First-principles data

formula; space group; functional; calculated Eg [eV]
trigonal AuNi₂; P-3m1, no. 164; GGA-PBEsol; 0.00